r2SCAN+U, quasi-harmonic to first order run on delafossite copper(I) chromite finished: mean linear thermal expansion at 300 K by r2SCAN+U = 5.0 10⁻⁶/K, mean linear thermal expansion from 300 to 1000 K by r2SCAN+U = 6.6 10⁻⁶/K, mean Grüneisen parameter at 300 K by r2SCAN+U = 0.82, thermal pressure coefficient at 300 K by r2SCAN+U = 2.32 MPa/K, thermal expansion along a at 300 K by r2SCAN+U = 6.9 10⁻⁶/K, thermal expansion along b at 300 K by r2SCAN+U = 6.9 10⁻⁶/K
r2SCAN+U+rVV10, quasi-harmonic to first order run on spinel nickel orthogermanate finished: mean linear thermal expansion at 300 K by r2SCAN+U = 5.7 10⁻⁶/K, mean linear thermal expansion from 300 to 1000 K by r2SCAN+U = 7.2 10⁻⁶/K, mean Grüneisen parameter at 300 K by r2SCAN+U = 1.15, thermal pressure coefficient at 300 K by r2SCAN+U = 3.55 MPa/K